Computed values

Task: estimate the DFT (PBEsol) result for Sn1 Sr1 Zn1 (#194).
Answer: elastic constant C33 44.43 GPa, elastic constant C44 31.27 GPa, Drude plasma energy (mean over directions) 1.663 eV, Drude plasma energy (in the basal plane) 1.934 eV, Drude plasma energy (along c) 0.901 eV and resistivity times mean free path, ρλ (mean over directions) 90.84 10⁻¹⁶ Ω m²

Q: What does DFT (PBEsol) give for ordered Hf$_{0.75}$Ti$_{0.25}$P (#156)?
A: The elastic constant C33 is 269.1 GPa, the elastic constant C44 is 144.9 GPa, the Poisson's ratio (Hill average) is 0.252, the longitudinal speed of sound in a polycrystal is 5.610 km/s, the transverse speed of sound in a polycrystal is 3.230 km/s and the elastic Debye temperature is 416.2 K.